compound & system & theory & ZPE contribution to the overall reaction energy, with reactants and products both at infinite separation [eV] \\
\hline
hydroxylated anatase TiO$_2$(001) surface with a terminal OH density of 4.7 nm⁻² & reaction O-H* + TiI4 → O-TiI3* + HI (first ligand exchange), 1.28 nm² cell & r2SCAN+rVV10 & -0.14 \\